First-principles data

Within r2SCAN meta-GGA, Ga on As's site at the As core of the 30° Shockley partial in GaAs in F-43m (Burgers vector 1/6⟨112⟩, line along ⟨110⟩, glide plane (111), core structure: glide set, with its core atoms paired along the line, one defect per 16.0 Å of line) (remark: not checked against measurements) is found to have a Fermi level above the bulk VBM at which the defect in the bulk changes between charge states +1 and 0 of 0.05 eV, a Fermi level above the bulk VBM at which the defect in the bulk changes between charge states 0 and -1 of 0.21 eV and a Fermi level above the bulk VBM at which the defect in the bulk changes between charge states -1 and -2 of 0.52 eV. Within HSE06 on r²SCAN geometries, Ni substituting for Si at the C-core basal-plane 90° Shockley partial in hexagonal SiC in P6₃mc, no. 186 (4H polytype, Burgers vector 1/3⟨1-100⟩, line along ⟨11-20⟩, glide plane (0001), core structure: glide set, with the double-period reconstruction, one defect per 12.3 Å of line) (remark: not checked against measurements) is found to have a Fermi level above the bulk VBM at which the defect in the bulk changes between charge states -1 and -2 of 2.28 eV.